First-principles data

At the LDA level, CdNbI4 [C2/m] (remark: without LO-TO splitting) shows a top zone-centre optical mode of 222 cm⁻¹. At the r2SCAN level, Zn2HgCd3Te6 [P3m1] shows a ΔE_f of -0.48 eV per atom. At the r2SCAN level, GaCsSbH [P3m1] (remark: doubtful) shows a directionally averaged hole effective mass (harmonic mean) of 0.127 mₑ. According to PET-OMat-S (machine-learned potential), AlGa6P5As2 [R3m] has a bulk modulus K of 72 GPa. According to r2SCAN+rVV10, HfTi2O6 [Cm] has a directionally averaged hole effective mass (harmonic mean) of 1.592 mₑ. According to PBEsol, BeZnTeS [Pm] has an atomic volume of 20.5 Å³ per atom. According to HSE06, AuSrBa2 [Amm2] has a ΔE_f of -0.33 eV per atom. At the PBEsol level, Ti3Si4C7 [R3m] shows a theoretical electronic band gap of 0.83 eV. At the r2SCANh level, AlSe [R-3m] (on the lattice of AlTe) shows a theoretical electronic band gap of 1.43 eV. According to r2SCAN, AlBiO3 [R-3] has a theoretical electronic band gap of 3.40 eV. At the r2SCAN level, CuWTi [P4/nmm] (+2.4% (110) biaxial strain) shows a density of states within about 0.2 eV of the Fermi energy of 0.508 states/eV per atom, an orientationally averaged unscreened plasma frequency of 4.260 eV, a directionally averaged resistivity–mean free path product of 12.63 10⁻¹⁶ Ω m², an energy relative to the unstrained structure of 16.68 meV atom⁻¹ and an average of the two in-plane principal stresses (tension taken as positive) of 7.299 GPa. At the SCAN level, ZnRu2V [P4/mmm] ([110] axis strained uniaxially by -1.5%) shows a density of states within about 0.2 eV of the Fermi energy of 0.623 states/eV per atom and a mean Fermi velocity ⟨v_F⟩ of 3.783 10⁵ m/s.